{"compound": "KCdGeP2", "space_group": "P-1", "method": "r2SCAN+SOC", "valence-band spin splitting [meV]": 0.00, "α (VB spin splitting) [eV Å]": 0.00, "SOC-induced conduction-band spin splitting [meV]": 0.00, "spin-splitting parameter α of the conduction band [eV Å]": 0.00}
{"compound": "Tl2YNpO6", "space_group": "Fm-3m", "method": "r2SCAN", "electric field gradient V_zz at Tl [×10²¹ V/m²]": 0.00, "electric field gradient V_zz at Y [×10²¹ V/m²]": 0.00, "electric field gradient V_zz at Np [×10²¹ V/m²]": 0.00, "electric field gradient V_zz at O [×10²¹ V/m²]": 2.68, "(V_xx − V_yy)/V_zz at the O site": 0.00, "magnitude of C_Q(O) [MHz]": 1.66}